r2SCAN+rVV10 gives NbTa2C3 (C2/m) (remark: doubtful: it includes the strain energy of another functional's geometry) a formation energy from the elements of -0.73 eV/atom.
LDA predicts that Ga3AlS6 (R3) (remark: doubtful: it includes the strain energy of another functional's geometry) has a formation energy from the elements of -0.88 eV/atom.
PBE+D3(BJ) gives Li9Si4 (P6_3/mmc) (remark: doubtful: it includes the strain energy of another functional's geometry) a formation energy from the elements of -0.31 eV/atom.
r2SCAN+D4 gives a sheet of ordered In0.75Ga0.25Se0.375S0.625 (remark: doubtful: it includes the strain energy of another functional's geometry) a formation energy from the elements of -0.67 eV/atom.
r2SCAN predicts that Sc2AsPO8 (I-4m2) has a formation energy from the elements of -2.82 eV/atom.
LDA predicts that ordered ZnS0.5Se0.5 (P3m1) (remark: doubtful: it includes the strain energy of another functional's geometry) has a formation energy from the elements of -0.76 eV/atom.
PET-OMat-S (machine-learned potential) gives LaAuSb2 (P4/nmm) a formation energy from the elements of -0.77 eV/atom.
PET-OMat-S (machine-learned potential) predicts that GaAlYN3 (Cc) has a formation energy from the elements of -1.16 eV/atom.
PET-OMat-S+D3(BJ) (machine-learned potential) gives Re3Te2Se2Br (P-1) a formation energy from the elements of -0.31 eV/atom.
PBEsol gives yttrium nickel borocarbide (I4/mmm) a formation energy from the elements of -0.56 eV/atom.
MACE-MPA-0 (machine-learned potential) gives distrontium copper trioxide (Immm) a formation energy from the elements of -2.22 eV/atom.
optB88-vdW gives CsCl-type ZnTi a formation energy from the elements of -0.19 eV/atom.